{"compound": "monoclinic WZnO4", "method": "r²SCANh", "calculated energy band gap [eV]": 4.20}